According to HSE06 hybrid DFT, a single Si vacancy in the near-interface region of Si₃N₄ on (001)-oriented Si (Δz = 3.8 Å into Si from interface 1, site with coordination 4 (all Si)) (remark: one site in one model; a metastable level; includes a wider rearrangement of the stack; this method missed its lab check) has a defect level (+2/+1) above EV of silicon of 0.17 eV, a thermodynamic transition level (+2/+1), energy below the conduction band minimum of Si of 0.95 eV, a +2/+1 trap level above the valence band edge of amorphous Si₃N₄ of 1.71 eV and a (+2/+1) charge transition level below the CBM of amorphous Si₃N₄ of 2.74 eV.

At the HSE06 hybrid DFT level, the hydrogen interstitial (H_i) in the vicinity of the Si(001)–SiO₂ interface (structural model 2) (1.1 Å into the Si from interface 1, bonded to 2 Si at charge +1, bonded to 1 Si at charge -1) (remark: one site in one model; a metastable level; includes a wider rearrangement of the stack; this method missed its lab check) shows a defect level (+1/0) above EV of silicon of 0.87 eV, a thermodynamic transition level (+1/0), energy below the conduction band minimum of Si of 0.25 eV, a +1/0 trap level above the valence band edge of amorphous SiO₂ of 4.64 eV and a (+1/0) charge transition level below the CBM of amorphous SiO₂ of 2.83 eV.

At the TASK level, interstitial Si near the interface of HfO2/SiO2 on Si(001) (2.6 Å into the amorphous SiO2 from interface 1, the upper (001) face of Si against SiO2, bonded to 2 O at charge +2, bonded to 1 O + 2 Si at charge -2) (remark: one site in one model; one charge is only metastable; its depth differs with its charge; the same calculation in HSE06 missed its lab check) shows a defect level (+2/+1) above EV of silicon of -0.47 eV.

According to TASK, H_i close to the Si(001)–HfO₂ boundary (0.5 Å into the Si from interface 2, the lower (001) face of Si against HfO2, bonded to 1 O at charge +1, bonded to 2 Hf at charge -1) (remark: one site in one model; its depth differs with its charge; the same calculation in HSE06 missed its lab check) has a defect level (+1/-1) above EV of silicon of 0.75 eV.

According to TASK, a Si vacancy near the interface of Si2N2O on Si(001) (7.8 Å into the Si from interface 1, at a site bonded to 4 Si) (remark: one site in one model; a nearby site is lower; a lower state of another sort isn't counted; the same calculation in HSE06 missed its lab check) has a defect level (0/-1) above EV of silicon of 0.60 eV and a defect level (-1/-2) above EV of silicon of 0.87 eV.

At the HISS level, a V_Si-4H complex near the Si₄O₅N₂/Si(001) interface (depth in Si = 1.0 Å, relative to interface 1) (remark: one site in one model; a metastable level in HSE06; the defect moves or rebonds away from this site; the same calculation in HSE06 missed its lab check) shows a defect level (+2/+1) above EV of silicon of 0.59 eV.

At the r2SCAN meta-GGA level, an O vacancy near an interface of the Hf₀.₅Zr₀.₅O₂/SiO₂/Si(001) stack (0.1 Å into the amorphous SiO2 from interface 2, the first interface of SiO2 with Hf0.5Zr0.5O2) (remark: one site in one model; the same calculation in HSE06 missed its lab check) shows a defect level (+2/+1) above EV of silicon of 0.67 eV and a defect level (+1/0) above EV of silicon of 0.74 eV.